| Crystal | Method | Remark | Decadic logarithm of the forward rate coefficient in s⁻¹ at 200 °C | Decadic logarithm of the forward rate coefficient in s⁻¹ at 300 °C | Decadic logarithm of the forward rate coefficient in s⁻¹ at 400 °C | log10 of the reverse rate coefficient in s⁻¹ per surface site at 300 °C, for unit coverages of the reacting species | log10 of the reactive sticking coefficient at 300 °C |
|---|---|---|---|---|---|---|---|
| dissociation of adsorbed MoO$_2$Br$_2$ into adsorbed MoOBr$_2$ and O on Mo(110) | harmonic transition-state theory on r2SCAN+rVV10//rev-vdW-DF2 | the same calculation in rev-vdW-DF2 missed its lab check on barriers; it probably has a faster way to split; further bonds break past the saddle | 9.1 | 9.7 | 10.2 | 7.7 | 0.0 |